DFT results

- Mg6Pt2Ag in P-3m1, (10-11) surface, 14.4 Å film: r2SCAN average distance from each atom to its closest neighbor 2.708 Å, slab thickness d between the centres of the outermost atoms 14.04 Å, smallest interatomic separation 2.635 Å
- PdNiZnIn in F-43m, no. 216, (110) surface plane, 4.3 Å film: r2SCAN average distance from each atom to its closest neighbor 2.537 Å, slab thickness d between the centres of the outermost atoms 2.773 Å, smallest interatomic separation 2.459 Å
- LuSn2, thin (001)-oriented layer, about 8 Å thick, with Sc for the outermost Lu: PBEsol average distance from each atom to its closest neighbor 2.978 Å, out-of-plane distance between the outermost atoms 6.631 Å, distance from a substituted site to the nearest host atom in the film 2.946 Å
- CuNb2O6 in P-1, no. 2, (100) surface plane, 10.9 Å film: HSE06 (remark: not the ground state) average distance from each atom to its closest neighbor 1.846 Å, slab thickness d between the centres of the outermost atoms 9.440 Å, smallest interatomic separation 1.772 Å
- CrIr in Cmmm, no. 65, (100) surface plane, 5.7 Å film: r2SCAN (remark: doubtful) average distance from each atom to its closest neighbor 2.504 Å, slab thickness d between the centres of the outermost atoms 5.385 Å, smallest interatomic separation 2.400 Å
- MgScIr2Ga2 in P-3m1, no. 164, (11-20) surface plane, 4.3 Å film: r2SCAN average distance from each atom to its closest neighbor 2.565 Å, slab thickness d between the centres of the outermost atoms 2.976 Å, smallest interatomic separation 2.520 Å
- ZrPdIn2 in Cmcm, (001) surface, 3.5 Å film: r2SCAN average distance from each atom to its closest neighbor 2.795 Å, slab thickness d between the centres of the outermost atoms 2.857 Å, smallest interatomic separation 2.733 Å
- CoSb2O3Br2 in P-1, no. 2, two-dimensional structure, 2 layers: r2SCAN+rVV10 (remark: not the ground state) average distance from each atom to its closest neighbor 2.160 Å, out-of-plane distance between the outermost atoms 13.94 Å, average interlayer distance d 8.011 Å
- ordered Hg0.4Zn0.6S0.4Te0.6 in Imm2, no. 44, (010) surface plane, 8.5 Å film: r2SCAN average distance from each atom to its closest neighbor 2.490 Å, slab thickness d between the centres of the outermost atoms 7.442 Å, smallest interatomic separation 2.290 Å
- Ag3SiTe4 in I-42m, no. 121, (100) surface plane, 9.2 Å film: r2SCAN average distance from each atom to its closest neighbor 2.648 Å, slab thickness d between the centres of the outermost atoms 8.738 Å, smallest interatomic separation 2.549 Å
- Y2Hf2N3 in C2/m, (001) surface, 10.9 Å film: r2SCAN average distance from each atom to its closest neighbor 2.213 Å, slab thickness d between the centres of the outermost atoms 9.082 Å, smallest interatomic separation 2.044 Å
- Pt8Ag in P-31m, no. 162, (0001) surface plane, 13.6 Å film: r2SCAN average distance from each atom to its closest neighbor 2.768 Å, slab thickness d between the centres of the outermost atoms 11.41 Å, smallest interatomic separation 2.763 Å